Computed values

At the HSE06 on r²SCAN geometries level, an O atom (bonded to 1 In, 1 Ga and 1 Zn at 1.83 to 2.08 Å) in amorphous InGaZnO4 of low density (5.24 g/cm³) (defect-free, quenched sample 1) (remark: such values missed their lab check; a learned potential made the glass) shows a ¹⁷O quadrupole coupling constant (C_Q) of 5.34 MHz.